First-principles data

| Formula | Space group | Case | Method | Remark | Result |
|---|---|---|---|---|---|
| low quartz (SiO2) | - | F interstitial (F_i), q = 0, S = 1/2, approximately C1 symmetry | HSE | - | total fluorine spin population 0.00 electrons; total oxygen spin population 1.00 electrons; total silicon spin population -0.01 electrons |
| amorphous InGaZnO4 of low density (5.53 g/cm³) | - | H on metal at an O vacancy holding two H (charge +2) | HSE06 on r2SCAN geometries | such values missed their lab check, which had only other elements; a learned potential made the glass; some sites include a lasting rearrangement of the glass | absolute ²H quadrupole coupling constant C_Q, averaged over 8 sites 0.061 MHz; lowest absolute value of C_Q(²H) across 8 sites 0.031 MHz; magnitude of the ²H NQCC C_Q, highest of 8 sites 0.079 MHz; 1σ scatter of absolute ²H C_Q values over 8 sites 0.016 MHz |
| bare Si(100) slab with p(2×2) dimer buckling | - | surface Si atom (bonded to 3 Si, and to O of the adsorbate; 0.4 Å below the adsorbate-free surface's top heavy atom) beside intact adsorbed HCOOH, coverage 0.85 × 10¹⁴ cm⁻² | r2SCAN+rVV10 | at best metastable, as a reacted form is lower | shortest Si–Si bond length 2.33 Å; maximum Si–Si bond length 2.35 Å; d(Si–O_ads) 1.68 Å |
| OH-terminated amorphous Al2O3 (7.2 OH nm⁻²) | - | reaction O-H* + Mo(NtBu)2(NMe2)2 → O-Mo(NtBu)2(NMe2)* + HNMe2 (Mo(NtBu)2(NMe2)2 = bis(tert-butylimido)bis(dimethylamido)molybdenum) at a full inhibitor layer of butylphosphonic acid (bound by BuPO3H2 + OH* → PC4H10O3* + H2O; 5.4 per nm²), surface cell area 1.11 nm², p = 10 Pa | transition-state theory on HSE06-D3(BJ)//r2SCAN+rVV10 | not checked against measurements; crowded by its periodic images; from a constrained structure, not a true saddle; one patch of a glass that a learned potential made; the final products' energy is unknown; the reference layer relaxed to a lower form; the slab has a lower form; with estimated vibrations | log10(net TOF / s⁻¹) at 150 °C, without competing reactions -216.1; log10(net TOF / s⁻¹) at 250 °C, without competing reactions -175.9; log10(net TOF / s⁻¹) at 350 °C, without competing reactions -148.5 |
| monoclinic β-Ga2O3 (C2/m) with 2.5% of the Ga atoms replaced by Mo (9.5×10²⁰ cm⁻³) | - | neutral dopant in a periodic supercell, site coordinated by 6 O, undoped r2SCAN lattice parameters, without SOC | r²SCAN | not checked against measurements; one dopant per cell can't show mixed charge states | free-carrier-to-dopant ratio n_free/N_dop (carriers in host bands) 0.00 |
| polar o-Hf0.5Zr0.5O2 with 6.25% of the cations replaced by Gd and 1.56% of the O sites left vacant as compensation | - | fully relaxed (zero stress), one Hf15Zr15Gd2O63 SQS realization, single ferroelectric domain, Voigt axes 1 ∥ long lattice vector and 3 ∥ P counted from fluorite | r2SCAN+rVV10 | not checked against measurements | elastic stiffness constant C11 371 GPa; elastic stiffness constant C22 380 GPa; elastic stiffness constant C33 373 GPa; elastic stiffness constant C23 124 GPa; elastic stiffness constant C13 115 GPa; elastic stiffness constant C12 148 GPa |
| exit-channel complex of the gas-phase Rh(CH2CHCH2)3 + SiH2Cl2 → Rh(CH2CHCH2)2Cl + SiH2ClCH2CHCH2 ligand exchange | - | S = 0 | ωB97X-D3(BJ) | - | d(Rh–C) for the bond broken by the reaction 2.28 Å; Mayer bond index of the Rh-C bond that the reaction cleaves 0.90; d(Si–Cl) for the bond broken by the reaction 3.36 Å; Mayer bond index of the Si-Cl bond that the reaction cleaves 0.04; Rh-Cl bond distance (bond that forms during the reaction) 2.41 Å; MBO of the Rh–Cl bond that forms in the reaction 0.71 |
| OH-terminated amorphous HfO2 (6.7 OH nm⁻²) | - | HfI4 adsorbed on a full inhibitor layer of bis(dimethylamino)dimethylsilane (bound by SiMe2(NMe2)2 + H* → SiC4H12N* + C2H7N; 1.7 per nm²), less one molecule per cell,, surface cell area 1.19 nm², p = 10 Pa | transition-state theory on optB88-vdW//r2SCAN+rVV10 | not checked against measurements; one patch of a glass that a learned potential made; with estimated vibrations | log₁₀ of the equilibrium fractional surface coverage of the undissociated molecule at 250 °C, reactions excluded -2.6 |
| 8-formula-unit perovskite SrHfO3 cell containing 1 Ga and 1 Nb in place of Hf atoms | - | zero-stress geometry in P-1, lowest-energy atomic arrangement found, axes chosen so that apc ≤ bpc ≤ cpc | PBEsol on r2SCAN+rVV10 geometries | not checked against measurements | mean Born dynamical charge of oxygen in the a direction -2.74 e; average Born dynamical charge of O along b -2.75 e; average dynamical effective charge of oxygen in the c direction -2.72 e |
| monoclinic ZrO2(-111), hydroxylated (4.5 bridging OH per nm²) | - | reaction O-H* + Ru(tmm)(CO)3 → O-Ru(CO)3(tmm·H)* (Ru(tmm)(CO)3 = tricarbonyl(trimethylenemethane)ruthenium), in-plane cell area 1.33 nm² | optB88-vdW//r2SCAN+rVV10 | r2SCAN+rVV10 missed its lab check on barriers; a lower path may exist | activation barrier relative to the adsorbed state 0.93 eV; transition-state energy relative to the separated reactants 0.13 eV |
| gas-phase reaction of IrF6 with (CH3)3CNH2 to form Ir((CH3)3CNH)F5 by proton transfer and HF elimination | - | - | ωB97X-D3(BJ) | - | r_H–F (new bond in product 2) 0.93 Å; MBO(H–F) for the new bond in the second product 0.97 |
| C2H4* → CH2CH* + H* on the Al-terminated θ-CuAl2(001) surface | - | - | rev-vdW-DF2 | this method missed its lab check | barrier height from the adsorbed reactant to the transition state 1.39 eV; ETS − E(gas-phase reactant) 0.20 eV |
| one Ni atom on free-standing monolayer h-BN with a single B vacancy whose 3 rim atoms are replaced by O | - | - | r2SCAN+rVV10 | this method missed its lab check; an electronic state is unsure | ETS (through-sheet penetration, free atom = 0) 0.55 eV; formation energy of the pass-through transition state, referenced to bulk Ni 5.40 eV; transition-state energy for passing through the sheet, relative to an adatom on the pristine sheet 1.21 eV |
| CHC adsorbed on Ir(111) precovered with 3.9 I per nm² | - | 1.03 nm² cell | r2SCAN+rVV10//rev-vdW-DF2 | the same calculation in rev-vdW-DF2 missed its lab check on clean surfaces | reaction energy of formation from gaseous CH4 and gaseous H2 3.27 eV; adsorption energy relative to that on the clean surface (positive = destabilized) 0.66 eV |
| Al_Hf in an amorphous-HfO2 stack with TiN(001) electrodes on both sides | - | site in the amorphous HfO2 film with 6 O bonds, 8.8 Å from the electrode's outermost plane at interface 2, 8.6×10¹³ cm⁻² | r²SCAN | one site in one model | defect charge state q at the Fermi level of the electrode -1 e; Bader electrons gained by the electrode from the defect -0.43; aluminum Bader charge 2.59 e; nearest-neighbor distance of the Al atom, to O 1.88 Å |
| wurtzite AlN | P63mc | Ga on Al's site next to a vacancy of Al, in the lowest form on its migration path | r²SCAN | a rival form or path lies close; not checked against measurements | ΔV_rel (q = -3, EF = EV) 8.6 Å^3; relaxation volume in charge state -3 with the Fermi level at the conduction band minimum -11.6 Å^3 |
| Y-substituted wurtzite AlN (16.7% of all cation sites) with neighboring c-plane cation layers filled one by one | - | relaxed lattice, Al40Y8N48 simulation cell, single ferroelectric domain | r²SCAN | the same calculation in r2SCAN+rVV10 missed its lab check | d33 5.9 pm/V; d31 -2.5 pm/V; d15 -11.8 pm/V; d33,f piezo coefficient of a clamped thin film (c-axis direction) 4.10 pm/V |
| Ru(0001) (clean surface) | - | reaction Hf(NEtMe)4 → Hf(NEtMe)3* + NEtMe* (Hf(NEtMe)4 = tetrakis(ethylmethylamido)hafnium) at a full inhibitor layer of butanal (bound by butanal → C4H7O* + ½ H2; 3.8 per nm²), less one molecule per cell,, surface cell area 1.57 nm², p = 10 Pa | transition-state theory on optB88-vdW//r2SCAN+rVV10 | not checked against measurements; with estimated vibrations | base-10 logarithm of the unimolecular rate constant from the adsorbed state in s⁻¹ at 250 °C -4.7 |
| a 5-layer stack of MoS2 in AbA BcB CaC AcA CbC stacking | - | sites lettered from the bottom, anions in capitals | optB86b-vdW | not checked against measurements | lattice constant set equal to that of the freestanding monolayer 3.161 Å; interlayer adhesion energy per interface 25.26 meV Å⁻²; electrostatic potential difference (vacuum above minus vacuum below) -178.1 mV; vertical electric polarisation P_2D (upwards taken as positive) -1.577 pC/m |
| CH3N(C)CH2 adsorbate on the Al/Co-terminated CoAl(110) facet | - | - | rev-vdW-DF2 | this method missed its lab check | E_form (ref. CH4(g), NH3(g), H2(g)) 3.02 eV |
| hydrogen occupying interstitial sites at the (011) twin boundary of MnP-structured NiSi | - | number of solute atoms per unit GB area = 1.51 nm⁻² | RPBE | not checked against measurements | ΔE_seg, most stable site, referenced to the like site in bulk NiSi (negative for binding) -0.11 eV |
| Ge(SiH3)(OH)2–SiH3 + H2O (aqueous Ge–Si cleavage assisted by H3PO4, SiGe cluster model) | - | adduct-free direct pathway, 1 M etchant, 3 added explicit waters | LC-ωPBE-D3(BJ)/SMD//B3LYP-D4 | this method missed its lab check; the change with temperature is unreliable; a lower path may exist; ωB97M-V's barriers for Ge and SiGe are far above those from measured etch rates | log10 k (Eyring, per bond, k in s⁻¹, 80 °C, 1 M etchant) -16.3; log10 k (Eyring, per bond, k in s⁻¹, 160 °C, 1 M etchant) -13.0 |
| SiF3–OSi(OH)3 + H2O (aqueous Si–O cleavage assisted by H3PO4, SiO2 cluster model) | - | plus 3 explicit H2O, etchant conc. 1 M, proceeding associatively | ωB97M-V/SMD//B3LYP-D4 | this method missed its lab check | ΔG‡ component at 25 °C from the electronic energy in vacuum -14.9 kJ/mol; implicit-solvent correction to the activation free energy at 25 °C -20.1 kJ/mol; ZPE contribution to ΔG‡ at 25 °C 11.6 kJ/mol; thermal enthalpy contribution to the Gibbs free energy of activation at 25 °C -5.0 kJ/mol; entropic barrier −TΔS‡ at 25 °C 68.2 kJ/mol |
| gaseous BeBr | - | name: beryllium monobromide | binary-encounter-Bethe (BEB) theory on Hartree-Fock orbitals with an ωB97M-V threshold | not checked against measurements | total electron-impact ionization cross section at 70 eV 6.21 Å²; total electron-impact ionization cross section at 100 eV 5.69 Å²; total electron-impact ionization cross section at 200 eV 4.15 Å²; total electron-impact ionization cross section at 500 eV 2.29 Å²; total electron-impact ionization cross section at 1000 eV 1.35 Å² |